{"formula": "CuAu-ordered Ga0.5Al0.5As", "case": "Au_Al, alloy with an ordered atomic arrangement", "xc": "DD-RSH-CAM", "shortest Au–As bond length, q = -2 [Å]": 2.50, "magnitude of the Au displacement from its lattice site for defect charge -2 [Å]": 0.04}